Calculated properties

| Formula | System | Functional | Remark | Result |
|---|---|---|---|---|
| R3m InGaZnO4 with Si substituted for 6.25% of the Ga atoms (7.7×10²⁰ cm⁻³) | crystal with Ga and Zn in separate layers, periodic array of neutral dopants, at the undoped r2SCAN lattice, no spin-orbit coupling | TASK on r2SCAN geometries | not checked against measurements | root-mean-square matrix element for electron scattering by dopants, multiplied by the cell volume, at wavevector transfer 0.60 Å⁻¹ and 1.09 eV from the band edge 8 eV Å³ |
| (0001) surface of β-Si3N4 with 6.0 NH2 nm⁻² and 6.0 NH nm⁻² | etch step (*N)Si(OH)3 + HF(g) → *NH + SiF(OH)3(g) (HF breaking the last Si-N back bond; once the site has reacted with 2 H2O), 1.50 nm² cell | r2SCAN+rVV10 | this method missed its lab check on barriers; a higher saddle may lie on the way; a lower path may exist | reaction barrier with respect to the adsorbed reactant 1.32 eV; E_TS relative to the separated reactants 0.36 eV; energy barrier of the back reaction from the adsorbed products 2.17 eV |